Computed values

When SrNi4Sn2 (I4/mcm, tetragonal) is calculated with DFT (r2SCAN), the cell volume per atom is 16.9 Å3/atom.

We ran DFT (r2SCAN) on ZrMn4ZnGa2 (I41/amd, tetragonal) and found that its cell volume per atom is 15.1 Å3/atom.

We ran r²SCAN+rVV10 on GdOsC2 (Amm2) and found that its cell volume per atom is 13.9 Å3/atom.

When NaCrVF6 (P312) is calculated with r²SCAN+U, the cell volume per atom is 12.8 Å3/atom.

We ran DFT (r2SCAN) on Ni3SnP6 (C2/c) and found that its cell volume per atom is 16.5 Å3/atom.

When Cu4TiS4 (R3m, rhombohedral) (without spin polarization) is calculated with r²SCAN+rVV10, the cell volume per atom is 17.6 Å3/atom.

We ran r²SCAN+U+rVV10 on Pb3FeAs8O24 (P2/m, monoclinic) and found that its cell volume per atom is 12.0 Å3/atom.

We ran DFT (r2SCAN) on Cs2Hg(SeO3)2 (R-3m, rhombohedral) and found that its cell volume per atom is 19.2 Å3/atom.